At the DFT-r2SCAN level, the (101) surface plane of CdSc₄Hf(AsO₄)₆ (Cm) shows a surface energy σ of 0.70 J m⁻².

According to DFT-r2SCAN, the (100) surface plane of Ni₇RhAs₇Se₈S (P1) (treated as non-magnetic) has a surface energy σ of 0.44 J m⁻².